First-principles data

crystal & symmetry & method & E$_{form}$ [eV/atom] \\
\hline
monoclinic GeAs & No. 12 & vdW-DF-cx & 0.0 \\
perovskite CaSnO$_3$ & - & r2SCANh & -2.5 \\